Simulation summary

- ordered MgZr₀.₅Hf₀.₅O₃ [P4/mmm]: HSE06@PBE computed band gap 2.14 eV
- In₂SbI [P6₃mc]: LDA computed band gap 0.41 eV
- ordered Hf₀.₅Ti₀.₅MoSi₂ [Pmm2]: rev-vdW-DF2 formation energy -0.31 eV/atom
- Ga4Te2SeS, sheet: HSE (remark: doubtful: differences from other cells or methods may come from unequal k-meshes, smearings or other settings) ionization energy 5.93 eV
- MgV₂C₄O₁₂ [C2]: r²SCAN largest spin moment on one atom 1.870 μB
- Tl₂InI₃ [Cmmm], P = 3 GPa: GGA-PBEsol volume 31.7 Å³/atom
- Ge2C3 [R3m], at 6 GPa: rVV10 change in volume -5.671 %
- cobalt monoselenide [P6₃/mmc], uniaxially strained by -1.2% along [0001]: r²SCAN lowest optical phonon at the zone centre (negative if imaginary) 100.1 cm⁻¹
- Pb2ZrTiO6 [P4mm]: GGA-PBE formation energy -2.38 eV/atom
- PdAu₆AgIn₂ [P3m1], P = 1 GPa: GGA-PBE (remark: doubtful) density of states within about 0.2 eV of the Fermi level 0.340 states/eV per atom
- Ru3Co2NiAl6 [Cmmm], on the lattice of Ru3NiPt2Al6: GGA-PBEsol density of states within about 0.4 eV of the Fermi level 0.673 states/eV per atom
- ordered Sn₀.₅Ge₀.₅S [Pmn2₁]: r2SCAN+rVV10 (remark: doubtful: it includes the strain energy of another functional's geometry) formation energy -0.44 eV/atom